rock-salt CaS in Fm-3m / revPBE / CBM effective mass 0.42 mₑ
K₄CdSb₂ in R3̄m / r²SCAN / CBM effective mass 0.25 mₑ
cristobalite-type BPO₄ in I4̄ / GGA-PBEsol / CBM effective mass 0.58 mₑ
rock-salt AgCl in Fm-3m / GFN1-xTB (tight binding) / CBM effective mass 0.74 mₑ; vs experimental value: electron mass 0.43 m_e (polaron)
B₄Sb₃P in P4̄3m / PBEsol+D3(BJ) / CBM effective mass 0.32 mₑ
B₂PSb in R3m / r²SCAN+D4 / CBM effective mass 0.31 mₑ
zinc-blende ZnS, +1% uniaxial strain along [110] / PBE+D3 / CBM effective mass 0.18 mₑ; vs experimental value: unstrained ZnS (cubic, F-43m): electron mass 0.34 m_e
zinc-blende GaP / LDA / CBM effective mass 0.31 mₑ; vs experimental value: electron mass 0.35 m_e (298 K)